Simulation summary

MoCl5 adsorbed on a full inhibitor layer of trichloro(propyl)silane (bound by Si(nPr)Cl3 → SiC3H7Cl2* + Cl*; 1.7 per nm²) on bare (100) face of TiN (1.78 nm² cell) was studied in transition-state theory on optB88-vdW//r2SCAN+rVV10 (remark: not checked against measurements; with estimated vibrations), where its E<sub>a</sub>(molecular desorption, 400 °C) in the Arrhenius rate law equals 2.92 eV, its common logarithm of k<sub>des</sub> in s⁻¹ for the molecularly adsorbed species leaving intact at 250 °C equals -8.9, its common logarithm of k<sub>des</sub> in s⁻¹ for the molecularly adsorbed species leaving intact at 400 °C equals -2.6 and its common logarithm of k<sub>des</sub> in s⁻¹ for the molecularly adsorbed species leaving intact at 550 °C equals 1.4.